Calculated properties

| formula | symmetry | method | result |
|---|---|---|---|
| Ba2C3 | C2/m | r2SCAN meta-GGA | bulk modulus B 50 GPa |
| GaIr3Zr3Si2(20-21) surface | P-62m | DFT (PBEsol) | E_surf 2.27 J m-2 |
| Lu8Si4O21 | P1 | r2SCAN meta-GGA | mass density 7.37 g/cc; energy relative to the most stable decomposition products 36 meV atom⁻¹; atomization energy per atom 6.90 eV atom⁻¹ |
| Be5Sb2Te4(061) surface | C2221 | r2SCAN+rVV10 | E_surf 0.62 J m-2 |